Computed values

| formula | space group | system | functional | remark | result |
|---|---|---|---|---|---|
| tetragonal As₂LaPd₇(1 0 0) surface | I4/mmm | 8.3 Å film | r2SCAN meta-GGA | - | surface energy γ 1.11 J m⁻² |
| monoclinic As₂InRbZn | C2/m | Cd replacing Zn (Cd_Zn), 1 in 6 | N12 | doubtful: it includes the strain energy of another functional's geometry | substitution energy 0.22 eV |
| rhombohedral Br₆In₂Zr | R3̄ | - | DFT-LDA | doubtful: it includes the strain energy of another functional's geometry | enthalpy of formation -1.34 eV atom⁻¹ |
| monoclinic P₅Sb(0 0 1) surface | P2₁/m | 10.8 Å film | SG4 | doubtful: it includes the strain energy of another functional's geometry | surface energy γ 0.40 J m⁻² |